Calculated properties

crystal  space group  system  theory  remark  result
Ge4TeSe3  R3m  -  r2SCAN+rVV10  -  shear modulus 23 GPa; Young's modulus 58 GPa
orthorhombic MgSeO4  Cmcm, no. 63  -  HSE06 hybrid DFT  -  calculated band gap 5.34 eV
LaBi14TcO8Se16  P4mm  -  r2SCAN+rVV10  -  volume 23.9 Å³ per atom
Hf12Al4C9  P-31m  -  r2SCAN meta-GGA  -  magnetic moment 0.00 μB per atom
triclinic K12Mg11AlTe12SCl11  P1, no. 1  -  HSE06 hybrid DFT  -  calculated band gap with spin-orbit coupling 3.27 eV
tetragonal Na2HI  P4/nmm, no. 129  -  HSE06 hybrid DFT  -  calculated band gap 5.00 eV
monoclinic Cs4Ni2Te5S  Pm, no. 6  -  r2SCAN+rVV10  -  density 5.04 g/cm³; energy above competing phases 50 meV/atom; cohesive energy 3.19 eV/atom
hexagonal TaS2  P63mc, no. 186  -  r2SCAN+rVV10  -  calculated band gap 0.00 eV
hexagonal Be3TaN3  P-6m2, no. 187  -  r2SCAN meta-GGA  -  shear modulus 214 GPa; Young's modulus 506 GPa
orthorhombic SmAgS2  Pnma, no. 62  -  r2SCAN meta-GGA  -  shear modulus 23 GPa; Young's modulus 61 GPa
monoclinic NiMnF8  C2/m, no. 12  -  r2SCAN+rVV10  -  density 3.95 g/cm³; energy above competing phases 38 meV/atom; cohesive energy 3.62 eV/atom
hexagonal LaYCuPO2  P63mc, no. 186  -  HSE06 hybrid DFT  -  calculated band gap 1.08 eV
cubic Pt4ZnSn7  P-43m, no. 215  -  BEEF-vdW  -  formation energy -0.40 eV per atom
trigonal ScZr2HgB5  P-3m1, no. 164  -  r2SCAN meta-GGA  -  formation energy -0.90 eV per atom
orthorhombic K2ZrO2(O2)  Pbcn, no. 60  -  r2SCAN meta-GGA  -  density 3.34 g/cm³; energy above competing phases 42 meV/atom; cohesive energy 4.99 eV/atom
PrLuO3 perovskite  -  against: Si  G0W0@r2SCAN  4f levels left out  calculated band gap by G0W0 6.85 eV